crystal	system	method	remark	⁷¹Ga C_Q [MHz]
amorphous InGaZnO₄	Ga atom (bonded to 5 O at 1.87 to 2.04 Å), defect-free, quenched sample 6	LAK on r²SCAN geometries	such values missed their lab check; a learned potential made the glass	-7.2